Relaxed structures from a DFT study of Cu substituting for Si at the (103)[010] symmetric tilt grain boundary in C11b MoSi2

They can include metastable forms and reference structures, such as a clean host or a free molecule. Learned potentials proposed many of the starting structures, and made any amorphous part.

A periodic cell (CuMo60Si119), relaxed in r2SCAN with the first 15 atoms held:
180
Lattice="8.0044 6.1925 0 -8.0044 6.1925 0 0 0 24.2458" pbc="T T T"
Si -2.401 2.335 0
Si 0.8 2.334 0
Mo -4.002 4.344 0
Mo -0.8 4.344 0
Mo 2.401 4.343 0
Mo 5.603 4.344 0
Si -5.603 6.363 0
Si -2.401 6.364 0
Si 0.8 6.364 0
Si 4.002 6.364 0
Si 7.204 6.364 0
Si -4.002 8.527 0
Si -0.8 8.527 0
Si 2.401 8.527 0
Mo 0.8 10.536 0
Mo -0.771 1.862 2.022
Si -2.387 3.918 2.022
Si 0.815 3.918 2.022
Si 4.017 3.918 2.023
Si -7.189 5.998 2.022
Si -3.987 5.998 2.022
Si -0.784 5.998 2.022
Si 2.418 5.998 2.022
Si 5.619 5.998 2.022
Mo -5.573 8.055 2.022
Mo -2.371 8.055 2.023
Mo 0.83 8.055 2.023
Mo 4.032 8.055 2.022
Si -0.786 10.111 2.023
Si 2.416 10.11 2.022
Si 0.814 1.44 4.035
Mo -5.59 5.582 4.042
Mo -2.387 5.582 4.04
Mo 0.816 5.582 4.042
Mo 4.018 5.582 4.044
Si -3.988 7.632 4.035
Si -0.786 7.632 4.035
Si 2.416 7.632 4.035
Si 5.618 7.632 4.035
Mo -0.786 11.774 4.044
Si -3.987 3.525 4.059
Si -0.785 3.525 4.058
Si 2.417 3.525 4.06
Si -2.385 9.718 4.062
Si 0.816 9.717 4.06
Si -0.788 1.045 6.085
Mo -2.388 3.1 6.062
Mo 0.814 3.1 6.064
Si -3.989 5.155 6.052
Si -0.787 5.155 6.052
Si 2.419 5.155 6.056
Si 5.617 5.155 6.062
Si -5.593 7.236 6.084
Si -2.388 7.238 6.081
Si 0.818 7.237 6.084
Si 4.018 7.238 6.085
Mo -3.99 9.293 6.068
Mo -0.787 9.293 6.069
Mo 2.413 9.292 6.065
Si 0.81 11.347 6.057
Si -0.794 2.677 8.079
Si 2.412 2.677 8.077
Si -5.593 4.764 8.099
Si -2.39 4.763 8.097
Si 0.813 4.764 8.097
Si 4.016 4.757 8.119
Mo -7.197 6.81 8.093
Mo -3.991 6.814 8.081
Mo -0.789 6.816 8.081
Mo 2.417 6.813 8.092
Mo 5.615 6.808 8.093
Si -2.391 8.871 8.082
Si 0.813 8.87 8.078
Si 4.02 8.869 8.08
Si -0.793 10.95 8.12
Si -2.393 2.272 10.142
Si 0.807 2.287 10.101
Mo 2.421 4.336 10.113
Mo -3.986 4.353 10.092
Mo -0.782 4.355 10.091
Si -5.597 6.395 10.111
Si -2.392 6.391 10.107
Si 0.812 6.396 10.11
Si -4.003 8.462 10.115
Si -0.785 8.463 10.116
Si 2.412 8.481 10.102
Mo -2.392 10.478 10.139
Mo 0.809 10.529 10.122
Si 4.046 6.398 10.152
Si 7.174 6.399 10.154
Mo -0.754 1.943 12.123
Si -2.402 3.885 12.123
Si 0.784 3.875 12.121
Si 3.973 3.896 12.122
Si -4.001 6.03 12.123
Si -0.802 6.029 12.123
Cu 5.603 6.044 12.123
Si -7.221 6.069 12.125
Si 2.418 6.069 12.121
Mo -2.402 8.021 12.123
Mo -5.598 8.05 12.122
Mo 0.794 8.05 12.124
Mo 3.955 8.136 12.123
Si -0.773 10.089 12.124
Si 2.416 10.067 12.125
Si -2.411 2.272 14.104
Si 0.789 2.289 14.144
Mo 2.393 4.337 14.124
Si -5.616 6.395 14.136
Si -2.411 6.391 14.139
Si 0.793 6.395 14.135
Si 4.032 6.398 14.092
Si 7.159 6.397 14.093
Si -4.019 8.463 14.13
Si -0.8 8.462 14.131
Si 2.394 8.48 14.144
Mo -2.411 10.477 14.107
Mo 0.78 10.528 14.133
Mo -4.022 4.355 14.154
Mo -0.817 4.353 14.154
Si -5.617 4.764 16.148
Si -2.414 4.763 16.149
Si 0.79 4.764 16.147
Si 3.994 4.757 16.125
Si -0.815 10.949 16.127
Mo 0.783 0.62 16.154
Si -0.819 2.677 16.166
Si 2.388 2.678 16.168
Mo -4.015 6.816 16.165
Mo -0.813 6.814 16.165
Mo 2.393 6.811 16.153
Mo 5.59 6.808 16.153
Si -2.413 8.871 16.163
Si 0.789 8.87 16.168
Si 3.995 8.869 16.166
Si -0.817 1.045 18.161
Mo -2.415 3.1 18.183
Mo 0.788 3.1 18.181
Mo 3.987 3.1 18.177
Si -4.017 5.155 18.194
Si -0.815 5.155 18.194
Si 2.39 5.155 18.189
Si 5.589 5.155 18.184
Si -5.621 7.236 18.162
Si -2.416 7.238 18.165
Si 0.789 7.236 18.162
Si 3.989 7.238 18.16
Mo -0.814 9.293 18.178
Mo 2.387 9.292 18.182
Si 0.782 11.347 18.189
Si 0.785 1.44 20.211
Si -4.019 3.525 20.188
Si -0.816 3.525 20.187
Si 2.385 3.525 20.185
Mo -5.62 5.582 20.204
Mo -2.417 5.582 20.206
Mo 0.786 5.582 20.204
Mo 3.987 5.582 20.202
Mo 7.188 5.582 20.202
Si -4.018 7.632 20.211
Si -0.815 7.632 20.211
Si 2.386 7.632 20.211
Si 5.588 7.632 20.211
Si -2.418 9.718 20.184
Si 0.784 9.717 20.186
Mo -0.831 1.862 22.223
Mo 2.37 1.862 22.223
Si -2.417 3.918 22.224
Si 0.786 3.918 22.224
Si 3.987 3.918 22.223
Si -7.22 5.998 22.224
Si -4.019 5.998 22.224
Si -0.816 5.997 22.224
Si 2.386 5.997 22.224
Si 5.587 5.998 22.223
Mo -2.432 8.055 22.223
Mo 0.769 8.055 22.223
Mo 3.971 8.055 22.223
Si -0.816 10.111 22.223
Si 2.386 10.11 22.224

A periodic cell (CuMo60Si119), relaxed in r2SCAN with the first 15 atoms held:
180
Lattice="8.0044 6.1925 0 -8.0044 6.1925 0 0 0 24.2458" pbc="T T T"
Si -2.401 2.335 0
Si 0.8 2.334 0
Mo -4.002 4.344 0
Mo -0.8 4.344 0
Mo 2.401 4.343 0
Mo 5.603 4.344 0
Si -5.603 6.363 0
Si -2.401 6.364 0
Si 0.8 6.364 0
Si 4.002 6.364 0
Si 7.204 6.364 0
Si -4.002 8.527 0
Si -0.8 8.527 0
Si 2.401 8.527 0
Mo 0.8 10.536 0
Mo -0.794 1.863 2.021
Mo 2.407 1.863 2.02
Si -2.398 3.918 2.022
Si 0.803 3.918 2.022
Si 4.005 3.918 2.022
Si -7.2 5.997 2.021
Si -3.999 5.997 2.021
Si -0.797 5.997 2.021
Si 2.405 5.997 2.021
Si 5.606 5.997 2.021
Mo -2.395 8.055 2.02
Mo 0.806 8.055 2.02
Mo 4.008 8.055 2.021
Si -0.798 10.111 2.022
Si 2.404 10.111 2.022
Si 0.803 1.44 4.033
Mo -5.6 5.582 4.039
Mo -2.397 5.582 4.039
Mo 0.803 5.582 4.04
Mo 4.005 5.582 4.039
Mo 7.207 5.582 4.04
Si -3.999 7.632 4.033
Si -0.797 7.633 4.034
Si 2.405 7.632 4.033
Si 5.606 7.632 4.033
Si -3.999 3.525 4.058
Si -0.797 3.526 4.058
Si 2.405 3.525 4.058
Si -2.398 9.717 4.059
Si 0.804 9.717 4.059
Si -0.797 1.044 6.082
Mo -2.397 3.102 6.062
Mo 0.803 3.102 6.062
Mo 4.003 3.1 6.06
Si -3.999 5.156 6.053
Si -0.797 5.159 6.054
Si 2.404 5.156 6.053
Si 5.606 5.155 6.053
Si -5.6 7.237 6.081
Si -2.398 7.24 6.082
Si 0.803 7.24 6.082
Si 4.006 7.237 6.081
Mo -0.797 9.293 6.064
Mo 2.406 9.293 6.06
Si 0.804 11.348 6.053
Si -0.798 2.676 8.075
Si 2.402 2.677 8.074
Si -5.599 4.76 8.102
Si -2.398 4.765 8.101
Si 0.803 4.765 8.1
Si 4.004 4.76 8.101
Mo -7.201 6.811 8.083
Mo -4 6.813 8.082
Mo -0.798 6.821 8.09
Mo 2.405 6.814 8.082
Mo 5.606 6.812 8.083
Si -2.396 8.872 8.085
Si 0.801 8.872 8.085
Si 4.007 8.87 8.075
Si -0.798 10.945 8.107
Si -2.396 2.283 10.105
Si 0.799 2.283 10.105
Mo -3.995 4.339 10.105
Mo -0.797 4.341 10.103
Mo 2.4 4.339 10.105
Mo 5.578 4.353 10.09
Si -5.599 6.395 10.117
Si -2.393 6.406 10.112
Si 0.796 6.406 10.112
Si 4.002 6.395 10.117
Si 7.206 6.379 10.124
Si -4 8.475 10.107
Si 2.404 8.475 10.107
Mo 0.83 10.545 10.091
Si -0.798 8.527 10.167
Mo -0.8 1.882 12.123
Mo 2.394 1.866 12.123
Si -2.403 3.876 12.123
Si 0.802 3.876 12.123
Si 4.008 3.862 12.122
Si -7.241 6.029 12.123
Si -3.999 6.041 12.123
Si -0.8 6.042 12.123
Si 2.399 6.041 12.123
Si 5.641 6.028 12.122
Mo -2.429 8.013 12.123
Mo 0.828 8.013 12.123
Mo 4.01 8.059 12.123
Si 2.396 10.054 12.123
Cu -0.8 10.176 12.123
Si -2.4 2.283 14.141
Si 0.796 2.283 14.141
Mo -4 4.339 14.142
Mo -0.803 4.341 14.144
Mo 2.395 4.339 14.14
Si -5.602 6.395 14.129
Si -2.397 6.406 14.134
Si 0.792 6.405 14.134
Si 3.998 6.395 14.129
Si 7.202 6.379 14.121
Si -4.004 8.475 14.138
Si -0.802 8.527 14.078
Si 2.4 8.475 14.139
Mo 5.574 4.353 14.155
Mo 0.826 10.545 14.156
Si -5.604 4.76 16.144
Si -2.403 4.765 16.145
Si 0.798 4.765 16.145
Si 3.999 4.76 16.144
Si -0.803 10.944 16.138
Mo 0.797 0.619 16.163
Si -0.803 2.676 16.171
Si 2.397 2.677 16.171
Mo -4.005 6.814 16.164
Mo -0.803 6.822 16.156
Mo 2.399 6.813 16.164
Mo 5.601 6.811 16.163
Si -2.401 8.872 16.16
Si 0.796 8.872 16.16
Si 4.002 8.87 16.171
Si -0.803 1.044 18.164
Mo -2.403 3.102 18.184
Mo 0.796 3.102 18.184
Mo 3.997 3.1 18.186
Si -4.005 5.156 18.193
Si -0.804 5.159 18.191
Si 2.398 5.156 18.193
Si 5.6 5.155 18.193
Si -5.606 7.237 18.165
Si -2.404 7.24 18.163
Si 0.797 7.24 18.163
Si 3.999 7.237 18.165
Mo -0.804 9.293 18.182
Mo 2.4 9.293 18.186
Si 0.798 11.348 18.193
Si 0.797 1.439 20.213
Si -4.006 3.525 20.188
Si -0.804 3.525 20.188
Si 2.398 3.524 20.188
Mo -5.607 5.582 20.207
Mo -2.404 5.582 20.206
Mo 0.796 5.582 20.206
Mo 3.999 5.582 20.207
Mo 7.201 5.582 20.206
Si -4.006 7.631 20.213
Si -0.804 7.632 20.212
Si 2.398 7.631 20.213
Si 5.6 7.632 20.213
Si -2.405 9.717 20.187
Si 0.797 9.717 20.187
Mo -0.807 1.862 22.225
Mo 2.395 1.863 22.225
Si -2.405 3.918 22.224
Si 0.797 3.918 22.224
Si 3.999 3.918 22.224
Si -7.207 5.997 22.225
Si -4.005 5.997 22.225
Si -0.804 5.997 22.225
Si 2.398 5.997 22.225
Si 5.599 5.997 22.225
Mo -2.408 8.055 22.226
Mo 0.793 8.055 22.226
Mo 3.995 8.055 22.225
Si -0.803 10.111 22.224
Si 2.398 10.111 22.224

A periodic cell (CuMo60Si119), relaxed in r2SCAN with the first 15 atoms held:
180
Lattice="8.0044 6.1925 0 -8.0044 6.1925 0 0 0 24.2458" pbc="T T T"
Si -2.401 2.335 0
Si 0.8 2.334 0
Mo -4.002 4.344 0
Mo -0.8 4.344 0
Mo 2.401 4.343 0
Mo 5.603 4.344 0
Si -5.603 6.363 0
Si -2.401 6.364 0
Si 0.8 6.364 0
Si 4.002 6.364 0
Si 7.204 6.364 0
Si -4.002 8.527 0
Si -0.8 8.527 0
Si 2.401 8.527 0
Mo 0.8 10.536 0
Mo -0.793 1.859 2.017
Si -2.397 3.916 2.026
Si 0.804 3.915 2.025
Si 4.006 3.916 2.024
Si -7.199 5.993 2.023
Si -3.997 5.992 2.023
Si -0.796 5.992 2.024
Si 2.405 5.993 2.023
Si 5.608 5.995 2.023
Mo -5.594 8.052 2.015
Mo -2.393 8.052 2.017
Mo 0.808 8.052 2.015
Mo 4.011 8.052 2.017
Si -0.797 10.108 2.025
Si 2.406 10.107 2.025
Si 0.806 1.436 4.036
Mo -5.601 5.577 4.033
Mo -2.397 5.576 4.034
Mo 0.807 5.577 4.034
Mo 4.008 5.58 4.035
Mo 7.207 5.58 4.035
Si -3.998 7.626 4.035
Si -0.796 7.626 4.035
Si 2.405 7.628 4.036
Si 5.607 7.632 4.038
Si -3.998 3.523 4.062
Si -0.795 3.523 4.062
Si 2.406 3.519 4.059
Si -2.397 9.712 4.058
Si 0.805 9.712 4.059
Si -0.793 1.042 6.083
Mo -2.397 3.101 6.07
Mo 0.807 3.095 6.058
Si 5.608 5.15 6.055
Si -3.992 5.151 6.068
Si -0.802 5.151 6.068
Si 2.407 5.151 6.054
Si -5.594 7.226 6.082
Si -2.397 7.229 6.081
Si 0.801 7.226 6.082
Si 4.005 7.235 6.083
Mo -3.996 9.292 6.055
Mo -0.798 9.292 6.055
Mo 2.403 9.287 6.058
Si 0.804 11.344 6.054
Mo -4.033 6.818 8.046
Mo -0.761 6.817 8.047
Si -0.798 2.685 8.078
Si 2.414 2.67 8.081
Si -5.598 4.752 8.098
Si 0.804 4.751 8.098
Si 4.011 4.751 8.097
Mo -7.203 6.803 8.083
Mo 2.41 6.803 8.083
Mo 5.608 6.808 8.078
Si -2.397 8.837 8.088
Si 0.796 8.862 8.081
Si 4.008 8.877 8.078
Si -0.801 10.944 8.097
Si -2.397 4.819 8.185
Si -2.397 2.284 10.095
Si 0.819 2.276 10.097
Mo -4.057 4.276 10.121
Mo -0.735 4.277 10.121
Mo 2.422 4.343 10.108
Mo 5.61 4.354 10.104
Si -5.573 6.391 10.105
Si 0.777 6.391 10.105
Si 4.003 6.398 10.103
Si 7.211 6.399 10.102
Si -3.93 8.413 10.123
Si -0.866 8.412 10.123
Si 2.392 8.468 10.097
Mo 0.792 10.536 10.108
Cu -2.398 6.391 10.201
Mo -0.8 1.859 12.132
Mo 2.4 1.872 12.131
Si -2.398 3.884 12.099
Si 0.818 3.872 12.119
Si 4.009 3.884 12.115
Si 2.399 6.049 12.112
Si 5.604 6.042 12.12
Si -7.2 6.05 12.112
Si -3.95 6.084 12.062
Si -0.849 6.082 12.062
Mo 0.804 8.064 12.13
Mo 4.004 8.051 12.132
Si -0.804 10.076 12.115
Si 2.386 10.063 12.118
Mo -2.4 8.134 12.204
Si -2.402 2.289 14.132
Si 0.798 2.292 14.137
Mo -3.991 4.353 14.127
Mo -0.816 4.353 14.129
Mo 2.388 4.354 14.138
Si -5.588 6.408 14.122
Si -2.402 6.42 14.137
Si 0.783 6.408 14.123
Si 4 6.407 14.135
Si 7.204 6.407 14.135
Si 2.401 8.485 14.136
Mo 0.809 10.546 14.137
Mo 5.6 4.37 14.158
Si -4.007 8.497 14.15
Si -0.798 8.497 14.15
Si -5.6 4.773 16.142
Si -2.403 4.773 16.141
Si 0.795 4.773 16.142
Si -0.801 10.968 16.15
Mo 0.8 0.63 16.162
Si -0.803 2.69 16.169
Si 2.397 2.689 16.174
Si 4 4.776 16.15
Mo -4.006 6.824 16.17
Mo -0.8 6.824 16.17
Mo 2.398 6.823 16.162
Mo 5.601 6.828 16.17
Si -2.403 8.883 16.177
Si 0.801 8.882 16.174
Si 4.002 8.882 16.168
Si -0.802 1.054 18.166
Mo -2.403 3.111 18.182
Mo 0.798 3.109 18.184
Mo 3.999 3.11 18.187
Si -4.004 5.165 18.195
Si -0.804 5.165 18.195
Si 2.397 5.164 18.195
Si 5.601 5.165 18.197
Si -5.606 7.246 18.169
Si -2.404 7.248 18.17
Si 0.798 7.247 18.169
Si 3.999 7.247 18.167
Mo -0.801 9.303 18.187
Mo 2.4 9.302 18.184
Si 0.8 11.357 18.195
Si 0.797 1.446 20.215
Si -4.005 3.532 20.19
Si -0.804 3.531 20.19
Si 2.397 3.531 20.191
Mo -5.606 5.588 20.207
Mo -2.404 5.589 20.207
Mo 0.798 5.588 20.207
Mo 3.999 5.589 20.207
Mo 7.202 5.589 20.207
Si -4.006 7.639 20.215
Si -0.803 7.638 20.215
Si 2.399 7.638 20.215
Si 5.6 7.638 20.214
Si -2.404 9.724 20.191
Si 0.798 9.724 20.191
Mo -0.808 1.866 22.225
Mo 2.393 1.866 22.224
Si -2.404 3.923 22.227
Si 0.797 3.922 22.227
Si 3.999 3.922 22.227
Si -7.207 6.001 22.228
Si -4.006 6.001 22.228
Si -0.804 6.001 22.228
Si 2.397 6.001 22.228
Si 5.6 6.001 22.228
Mo -2.409 8.059 22.225
Mo 0.794 8.059 22.224
Mo 3.995 8.059 22.225
Si -0.803 10.115 22.227
Si 2.399 10.115 22.227

A periodic cell (CuMo60Si119), relaxed in r2SCAN with the first 15 atoms held:
180
Lattice="8.0044 6.1925 0 -8.0044 6.1925 0 0 0 24.2458" pbc="T T T"
Si -2.401 2.335 0
Si 0.8 2.334 0
Mo -4.002 4.344 0
Mo -0.8 4.344 0
Mo 2.401 4.343 0
Mo 5.603 4.344 0
Si -5.603 6.363 0
Si -2.401 6.364 0
Si 0.8 6.364 0
Si 4.002 6.364 0
Si 7.204 6.364 0
Si -4.002 8.527 0
Si -0.8 8.527 0
Si 2.401 8.527 0
Mo 0.8 10.536 0
Mo -0.795 1.862 2.017
Mo 2.406 1.862 2.016
Si -2.398 3.917 2.024
Si 0.803 3.917 2.025
Si 4.005 3.917 2.025
Si -7.203 5.995 2.022
Si -3.999 5.996 2.021
Si -0.796 5.995 2.022
Si 2.405 5.996 2.022
Si 5.605 5.996 2.022
Mo -2.397 8.054 2.016
Mo 0.805 8.054 2.017
Mo 4.007 8.054 2.016
Si -0.799 10.11 2.025
Si 2.402 10.109 2.024
Si 0.804 1.439 4.035
Mo -5.604 5.581 4.03
Mo -2.395 5.581 4.03
Mo 0.805 5.582 4.038
Mo 4.005 5.584 4.036
Mo 7.205 5.582 4.037
Si -4 7.631 4.035
Si -0.798 7.632 4.035
Si 2.404 7.632 4.034
Si 5.606 7.632 4.034
Si -3.999 3.525 4.057
Si -0.792 3.522 4.062
Si 2.406 3.525 4.062
Si -2.4 9.717 4.062
Si 0.797 9.715 4.062
Si -4 5.156 6.045
Si -0.798 1.046 6.081
Mo -2.396 3.099 6.056
Mo 0.806 3.102 6.062
Mo 4.005 3.107 6.059
Si -0.797 5.158 6.054
Si 2.408 5.153 6.063
Si 5.602 5.153 6.063
Si -5.603 7.243 6.078
Si -2.395 7.244 6.078
Si 0.804 7.239 6.082
Si 4.005 7.237 6.081
Mo -0.801 9.295 6.062
Mo 2.401 9.291 6.056
Si 0.803 11.351 6.054
Mo -3.999 6.772 8.018
Mo 0.796 0.628 8.081
Si -0.792 2.684 8.075
Si 2.467 2.655 8.139
Si 4.005 4.747 8.134
Si -5.603 4.767 8.097
Si -2.396 4.767 8.097
Si 0.808 4.761 8.101
Mo -0.79 6.82 8.08
Mo 2.41 6.822 8.082
Mo 5.6 6.822 8.081
Si -2.463 8.848 8.139
Si 0.797 8.876 8.076
Si 4.005 8.88 8.07
Si -0.803 10.954 8.101
Si -2.399 2.3 10.099
Si 0.821 2.304 10.107
Mo -3.999 4.35 10.108
Mo -0.813 4.353 10.102
Mo 2.35 4.415 10.138
Mo 5.661 4.415 10.137
Si 0.794 6.418 10.108
Si 4.005 6.416 10.111
Si 7.214 6.418 10.107
Si -5.538 6.486 10.085
Si -2.464 6.487 10.084
Cu -4.001 8.472 10.078
Si -0.816 8.497 10.107
Si 2.404 8.492 10.099
Mo 0.82 10.545 10.102
Si 4.006 3.791 12.043
Mo -0.806 1.879 12.126
Si -2.403 3.89 12.117
Si 0.773 3.88 12.125
Si -7.198 6.046 12.11
Si -0.805 6.046 12.109
Si -4.001 6.075 12.108
Si 2.401 6.068 12.119
Si 5.605 6.066 12.12
Mo 0.807 8.072 12.127
Mo 4.003 8.075 12.129
Si -0.773 10.073 12.125
Si 2.404 10.083 12.117
Mo 2.36 1.855 12.174
Mo -2.358 8.048 12.174
Si -2.401 2.294 14.139
Si 0.807 2.279 14.139
Mo -4.003 4.347 14.144
Mo -0.792 4.345 14.142
Mo 2.414 4.347 14.13
Mo 5.59 4.347 14.133
Si -5.608 6.4 14.134
Si -2.398 6.4 14.134
Si 0.802 6.402 14.131
Si 4.002 6.399 14.126
Si 7.202 6.402 14.132
Si -4.002 8.474 14.138
Si -0.808 8.472 14.14
Si 2.401 8.487 14.139
Mo 0.79 10.538 14.143
Si -2.402 4.768 16.15
Si 0.806 4.763 16.142
Si 4.002 4.76 16.139
Si -0.807 10.956 16.143
Mo 0.795 0.623 16.17
Si -0.8 2.681 16.173
Si 2.401 2.68 16.171
Si -5.604 4.768 16.15
Mo -4.003 6.812 16.169
Mo -0.797 6.815 16.17
Mo 2.402 6.816 16.162
Mo 5.601 6.817 16.163
Si -2.402 8.872 16.171
Si 0.799 8.873 16.173
Si 4.002 8.874 16.171
Si -0.802 1.047 18.167
Mo -2.402 3.103 18.185
Mo 0.8 3.103 18.184
Mo 4.001 3.103 18.183
Si -4.004 5.158 18.197
Si -0.799 5.156 18.195
Si 2.401 5.158 18.194
Si 5.6 5.158 18.194
Si -5.604 7.239 18.168
Si -2.403 7.239 18.168
Si 0.8 7.239 18.168
Si 4.001 7.241 18.167
Mo -0.802 9.295 18.184
Mo 2.4 9.295 18.185
Si 0.797 11.349 18.195
Si 0.799 1.441 20.214
Si -4.004 3.526 20.191
Si -0.802 3.526 20.19
Si 2.4 3.526 20.19
Mo -5.605 5.583 20.208
Mo -2.403 5.583 20.208
Mo 0.799 5.584 20.207
Mo 4.001 5.584 20.206
Mo 7.202 5.584 20.207
Si -4.004 7.634 20.215
Si -0.802 7.633 20.215
Si 2.4 7.633 20.215
Si 5.601 7.633 20.214
Si -2.403 9.719 20.19
Si 0.799 9.719 20.191
Mo -0.804 1.863 22.224
Mo 2.397 1.863 22.225
Si -2.403 3.92 22.227
Si 0.799 3.919 22.227
Si 4.001 3.92 22.227
Si -7.206 5.998 22.227
Si -4.004 5.998 22.228
Si -0.802 5.998 22.227
Si 2.4 5.998 22.228
Si 5.601 5.999 22.228
Mo -2.406 8.056 22.225
Mo 0.796 8.056 22.224
Mo 3.998 8.056 22.224
Si -0.802 10.112 22.226
Si 2.4 10.112 22.227

A slab (CuMo60Si119), relaxed in r2SCAN with the first 15 atoms held:
180
Lattice="8.0044 6.1925 0 -8.0044 6.1925 0 0 0 35.27" pbc="T T F"
Si -2.403 2.334 18.648
Si 0.799 2.334 18.648
Mo -4.004 4.343 18.646
Mo -0.802 4.343 18.646
Mo 2.4 4.343 18.646
Mo 5.601 4.343 18.646
Si -5.604 6.364 18.648
Si -2.403 6.364 18.648
Si 0.799 6.364 18.648
Si 4 6.364 18.648
Si 7.202 6.364 18.648
Si -4.004 8.526 18.648
Si -0.802 8.526 18.648
Si 2.4 8.526 18.648
Mo 0.799 10.535 18.646
Cu -0.802 10.367 6.411
Si -2.389 3.866 6.493
Si 0.789 3.868 6.493
Si 4.024 3.851 6.53
Si 2.378 10.044 6.533
Mo -0.798 1.792 6.596
Si -7.162 6.044 6.562
Si -0.797 6.034 6.557
Si 5.567 6.047 6.565
Si -3.976 6.096 6.572
Si 2.381 6.094 6.569
Mo -5.605 8.025 6.611
Mo -2.355 8.048 6.611
Mo 0.756 8.049 6.61
Mo 4.006 8.025 6.611
Si -2.389 2.263 8.506
Si 0.79 2.263 8.506
Mo -3.989 4.36 8.51
Mo -0.8 4.357 8.529
Mo 2.389 4.36 8.511
Si -5.595 6.413 8.539
Si -2.378 6.429 8.54
Si 0.78 6.429 8.539
Si 3.996 6.413 8.538
Si 7.206 6.363 8.515
Si -4 8.467 8.521
Si -0.8 8.533 8.493
Si 2.4 8.466 8.521
Mo 5.574 4.356 8.579
Mo 0.832 10.548 8.579
Si -5.599 4.769 10.538
Si -2.397 4.772 10.539
Si 0.798 4.772 10.539
Si 4 4.769 10.538
Si -0.8 10.958 10.541
Mo 0.803 0.636 10.581
Si -0.8 2.684 10.559
Si 2.399 2.691 10.562
Mo -3.999 6.823 10.582
Mo -0.799 6.829 10.582
Mo 2.4 6.823 10.582
Mo 5.602 6.829 10.581
Si -2.399 8.886 10.569
Si 0.799 8.886 10.569
Si 4.006 8.883 10.563
Si -0.799 1.048 12.567
Mo -2.4 3.106 12.586
Mo 0.8 3.106 12.587
Mo 3.999 3.105 12.591
Si -4.001 5.162 12.592
Si -0.8 5.162 12.59
Si 2.401 5.162 12.591
Si 5.603 5.163 12.593
Si -5.602 7.242 12.567
Si -2.401 7.244 12.571
Si 0.802 7.244 12.571
Si 4.003 7.241 12.567
Mo -0.8 9.299 12.596
Mo 2.406 9.298 12.591
Si 0.802 11.355 12.593
Si 0.8 1.443 14.614
Si -4.001 3.528 14.589
Si -0.8 3.529 14.588
Si 2.401 3.528 14.589
Mo -5.602 5.585 14.613
Mo -2.4 5.585 14.613
Mo 0.8 5.585 14.614
Mo 4.002 5.585 14.613
Mo 7.205 5.586 14.613
Si -4.003 7.636 14.615
Si -0.8 7.637 14.617
Si 2.403 7.636 14.615
Si 5.604 7.636 14.614
Si -2.402 9.72 14.589
Si 0.802 9.72 14.589
Mo -0.799 1.863 16.63
Mo 2.403 1.864 16.63
Si -2.401 3.919 16.625
Si 0.8 3.919 16.625
Si 4.002 3.919 16.625
Si -7.203 5.997 16.627
Si -4.002 5.997 16.627
Si -0.8 5.997 16.627
Si 2.401 5.997 16.627
Si 5.603 5.997 16.627
Mo -2.4 8.056 16.631
Mo 0.803 8.056 16.631
Mo 4.004 8.056 16.63
Si -0.8 10.112 16.626
Si 2.402 10.112 16.625
Mo -0.806 1.863 20.662
Mo 2.396 1.863 20.661
Si -2.405 3.92 20.668
Si 0.797 3.92 20.668
Si 3.999 3.92 20.668
Si -7.207 5.998 20.668
Si -4.005 5.998 20.668
Si -0.804 5.998 20.668
Si 2.398 5.998 20.668
Si 5.6 5.998 20.668
Mo -2.406 8.055 20.662
Mo 0.795 8.055 20.662
Mo 3.997 8.055 20.662
Si -0.804 10.113 20.668
Si 2.398 10.113 20.668
Si 0.797 1.443 22.682
Si -4.006 3.525 22.705
Si -0.804 3.525 22.704
Si 2.398 3.525 22.704
Mo -5.607 5.585 22.684
Mo -2.405 5.585 22.684
Mo 0.797 5.585 22.683
Mo 3.998 5.585 22.684
Mo 7.2 5.585 22.684
Si -4.006 7.635 22.682
Si -0.804 7.635 22.682
Si 2.398 7.635 22.682
Si 5.6 7.635 22.682
Si -2.405 9.718 22.705
Si 0.797 9.718 22.705
Si -0.804 1.055 24.732
Mo -2.405 3.111 24.691
Mo 0.797 3.111 24.691
Mo 3.999 3.111 24.691
Si -4.006 5.169 24.706
Si -0.804 5.169 24.706
Si 2.398 5.169 24.706
Si 5.6 5.169 24.706
Si -5.607 7.248 24.732
Si -2.405 7.248 24.732
Si 0.797 7.248 24.731
Si 3.999 7.248 24.732
Mo -0.804 9.303 24.691
Mo 2.398 9.303 24.691
Si 0.797 11.362 24.706
Mo 0.796 0.643 26.742
Si -0.803 2.701 26.732
Si 2.398 2.701 26.732
Mo -4.007 6.836 26.742
Mo -0.805 6.835 26.742
Mo 2.397 6.835 26.742
Mo 5.599 6.836 26.742
Si -2.404 8.893 26.732
Si 0.798 8.893 26.732
Si 3.999 8.893 26.732
Si -5.605 4.751 26.758
Si -2.403 4.751 26.758
Si 0.798 4.751 26.758
Si 4 4.751 26.758
Si -0.803 10.943 26.758
Si -2.405 2.356 28.693
Si 0.797 2.355 28.695
Mo -4.002 4.316 28.659
Mo -0.8 4.315 28.659
Mo 2.401 4.315 28.659
Si -4.005 8.549 28.693
Si -0.805 8.548 28.694
Si 2.399 8.548 28.694
Mo -2.401 10.508 28.659
Mo 0.801 10.507 28.659
Si -5.607 6.347 28.776
Si -2.403 6.348 28.776
Si 0.798 6.347 28.776
Si 3.999 6.348 28.776
Si 7.202 6.347 28.776
